First-principles data

formula & system & method & remark & solute-induced increase in specific grain boundary resistance [fΩ m²] & specific resistance [fΩ m²] & mean reflection coefficient for electrons [%] & specific Landauer conductance (per unit area) [×10¹⁵ S/m²] \\
\hline
Zn impurity at the Σ19 (331)/[1-10] symmetric tilt boundary of fcc Cu & Cu-site substitution, solute areal density 0.9 nm⁻² & r²SCAN + Landauer transport & this method missed its lab check on pure metals' clean boundaries; may not be converged & 0 & 0.255 & 22.8 & 0.8932 \\
manganese substituted for nickel at the (011) twin boundary in MnP-structured NiSi & segregant areal density 1.51 nm^-2 & LDA + Landauer transport & the same calculation in r2SCAN missed its lab check on pure metals' clean boundaries; what a magnetic solute adds depends strongly on the functional; the functionals differ on the solute's moment; may not be converged; its magnetic state is unsure & 0.14 & 1.91 & 52.2 & 0.2733 \\